## cubic SrVO3, +2.4% biaxial strain in the (110) plane, other dimensions held
PBEsol results
average nearest-neighbor distance: 2.089 angstrom
shortest center-to-vertex distance in the O coordination polyhedron: 1.931 angstrom
longest O bond length in the first coordination shell: 1.953 angstrom

## rhombohedral manganese(II) sulfide (space group R-3m, #166), -3.6% biaxial strain in the (0001) plane, other dimensions held
PBEsol results
average nearest-neighbor distance: 2.459 angstrom
shortest center-to-vertex distance in the Mn coordination polyhedron: 2.459 angstrom
longest Mn bond length in the first coordination shell: 2.459 angstrom